DFT results

crystal & symmetry & system & functional & result \\
\hline
Na2Li2PbSb2 & R-3m & - & HISS+SOC & computed smallest direct gap 1.079 eV; hole mass (harmonic mean over directions) 0.463 m_e \\
CsSrBi (101) & P4/nmm & 9.6 Å film & HSE06 & computed smallest direct gap 1.251 eV \\
MgPb3S2Se2 (10-10) & R-3m & 5.9 Å film & MS1 & computed smallest direct gap 1.075 eV \\
KSnH (010) & P2_1/m & 9.2 Å film & HSE06 & computed smallest direct gap 0.711 eV \\
Cs2Se (010) & Fdd2 & 9.6 Å film & PBEsol & computed smallest direct gap 1.899 eV \\
Nb2Te3 & P21/m & (110) surface, 9.5 Å film & HSE06 & computed smallest direct gap 0.583 eV \\
SrInN & P4/nmm & (100) surface, 3.8 Å film & HSE06 & computed smallest direct gap 1.149 eV \\
CsClF2 (010) & C2/m & 12.1 Å film & r²SCAN & computed smallest direct gap 3.825 eV \\